Sc₂CuGa₃ in Pmm2, #25 by r2SCAN meta-GGA => partial DOS of Sc 3d states at E_F per eV and Sc atom 1.12, partial DOS of Cu 3d states at E_F per eV and Cu atom 0.14, partial DOS of Ga 4s states at E_F per eV and Ga atom 0.020, partial DOS of Ga 4p states at E_F per eV and Ga atom 0.25
La3Ag2Si4 in C2/m by r2SCAN meta-GGA => partial DOS of La 5d states at E_F per eV and La atom 1.02, partial DOS of La 4f states at E_F per eV and La atom 0.068, partial DOS of Ag 4d states at E_F per eV and Ag atom 0.061, partial DOS of Si 3p states at E_F per eV and Si atom 0.19
Sc3Ir2CuAl3 in P-62m by r2SCAN meta-GGA => partial DOS of Sc 3d states at E_F per eV and Sc atom 0.75, partial DOS of Ir 5d states at E_F per eV and Ir atom 0.50, partial DOS of Cu 3d states at E_F per eV and Cu atom 0.11, partial DOS of Al 3p states at E_F per eV and Al atom 0.56
ScHfGe₄ in Amm2, #38 by r2SCAN meta-GGA => partial DOS of Sc 3d states at E_F per eV and Sc atom 0.43, partial DOS of Hf 5d states at E_F per eV and Hf atom 0.37, partial DOS of Ge 4s states at E_F per eV and Ge atom 0.020, partial DOS of Ge 4p states at E_F per eV and Ge atom 0.16
La5RuIr2 in Cm by r2SCAN meta-GGA => partial DOS of La 5d states at E_F per eV and La atom 0.50, partial DOS of La 4f states at E_F per eV and La atom 0.044, partial DOS of Ru 4d states at E_F per eV and Ru atom 0.17, partial DOS of Ir 5d states at E_F per eV and Ir atom 0.089
La₅Co₂Zn in I4/mcm, #140 by r2SCAN meta-GGA => partial DOS of La 5d states at E_F per eV and La atom 0.76, partial DOS of La 4f states at E_F per eV and La atom 0.097, partial DOS of Co 3d states at E_F per eV and Co atom 0.57, partial DOS of Zn 3d states at E_F per eV and Zn atom 0.007
Ba₃Pd₃In₈ in Immm, #71 by r2SCAN meta-GGA => partial DOS of Ba 5d states at E_F per eV and Ba atom 0.28, partial DOS of Pd 4d states at E_F per eV and Pd atom 0.11, partial DOS of In 5s states at E_F per eV and In atom 0.024, partial DOS of In 5p states at E_F per eV and In atom 0.29
Sc3Mo in Pnma by r2SCAN meta-GGA => partial DOS of Sc 3d states at E_F per eV and Sc atom 0.57, partial DOS of Mo 4d states at E_F per eV and Mo atom 0.49